An O atom (neighbours Ga at 1.89 Å (which has 4 O), Ga at 1.91 Å (4 O), Zn at 2.08 Å (4 O), Zn at 2.14 Å (4 O); 2.8 Å from the defect) at an O vacancy (charge 0; the missing O was bonded to 2 Ga and 1 Zn; nearest metals Ga at 1.3 Å, Zn at 1.9 Å, Ga at 2.5 Å, Ga at 3.1 Å and Zn at 3.4 Å) in non-crystalline InGaZnO4 was studied in r²SCAN with half a core hole (remark: such values missed their lab check; a learned potential made the glass), where its O K-edge absorption onset shift relative to the same atom without the defect equals 0.00 eV and its change in oxygen K-edge X-ray absorption centroid energy from that of the same atom without the defect equals -0.21 eV.